DFT results

Sr2PtLi [Cm] | DFT-PBEsol | calculated band gap 0.0 eV